Crystal	Space group	System	Method	Remark	Result
RuAl2	I4/mmm	point defect Zr_Ru, 1/9 substitution	AM05	doubtful: it includes the strain energy of another functional's geometry	substitution energy 3.12 eV
CdZn4O5	I-4	-	N12	-	E_form -1.36 eV per atom
(110) Sc4ZrPd5 surface	P4/mmm	9.1 Å thick film	r2SCAN	-	DOS within ~0.2 eV of E_F 0.699 states/eV per atom
(110) Sc2ZnGa surface	Fm-3m	7.0 Å thick film	WC	doubtful: it includes the strain energy of another functional's geometry	surface energy σ 1.60 J m⁻²
Hf2ZrCo4Si4	Immm	neutral H interstitial, 33-atom cell	HSE06	-	DOS within ~0.4 eV of E_F 0.390 states/eV per atom
(001) Y2NiN2 surface	I4/mmm	11.9 Å thick film	PBEsol	-	surface energy σ 1.68 J m⁻²
Zr2Mo3WO16	P1	-	PBEsol	doubtful	reciprocal of the direction-averaged inverse hole effective mass 2.141 m0
(110) FeZn2 surface	Cmcm	10.2 Å thick film	r2SCAN	-	net magnetic moment μ 0.85 μB per atom
tetragonal perovskite KNbO3	-	point defect Se_O (next to 2 Nb), 1/24 substitution	CAM-B3LYP	-	calculated max. energy gap near E_F 4.533 eV; calculated E_LUMO − E_HOMO 4.533 eV
Au8Sb	I4/mmm	-	rVV10	doubtful: it includes the strain energy of another functional's geometry	E_form 0.07 eV per atom
Ga4P3Sb	I-42m	-	LDA	doubtful: it includes the strain energy of another functional's geometry	E_form -0.29 eV per atom
Ca2LuSbO6	R-3	-	r2SCAN	-	mean atomic volume 13.0 A^3/atom
MgCu4Sn-type MgPrNi4	-	neutral point defect V_Mg, 24-atom supercell	r2SCAN	-	total magnetization of the cell 5.19 μB; highest spin magnetic moment among all atomic sites 1.897 μB
LaPdSi	P213	point defect Ba_La, 25% Ba substitution	PBEsol	doubtful: the average over energy may be far from the value at the Fermi level itself, and can even change the other way	DOS within ~0.4 eV of E_F 0.570 states/eV per atom
MnNi4Si2Ge4	I-42m	-	MACE-MPA-0 (machine-learned potential)	-	Hill-averaged shear modulus G_H 46.74 GPa; E_Hill 125.0 GPa; second-order elastic constant C11 183.8 GPa; second-order elastic constant C12 99.24 GPa; second-order elastic constant C13 96.25 GPa; second-order elastic constant C33 200.5 GPa
In12Ga3SiN14	I-4	-	PBEsol	-	highest spin magnetic moment among all atomic sites 0.225 μB
Rb2KNbO4	I-42m	Ba substituting for K, 1 in 4	OFR2	-	substitution energy -0.43 eV
LaIrAl3	I4mm	point defect Zr_La, 1/5 substitution	r2SCAN	-	DOS within ~0.4 eV of E_F 0.523 states/eV per atom
(100) Cu2CdSiS4 surface	I-42m	5.4 Å thick film	HSE06	-	average nearest-neighbor distance 2.178 angstrom; film thickness (nucleus to nucleus) 5.266 angstrom; min. internuclear distance 2.053 angstrom
MgPtIn	F-43m	-	HSE06	doubtful: it includes the strain energy of another functional's geometry	E_form -0.69 eV per atom
Ta2Cr2O11	R-3m	sheet, 2-layer	LDA+U	-	EA 6.60 eV
(100) CaWO4 surface	I41/amd	3.7 Å thick film	r2SCAN	-	surface energy σ 0.47 J m⁻²
UBN	Cmcm	(100) surface, 7.1 Å film	optPBE-vdW	-	workfunction 3.55 eV
(11-20) In4PAs3 surface	R-3m	7.9 Å thick film	r2SCAN	-	average nearest-neighbor distance 2.669 angstrom; film thickness (nucleus to nucleus) 6.276 angstrom; min. internuclear distance 2.612 angstrom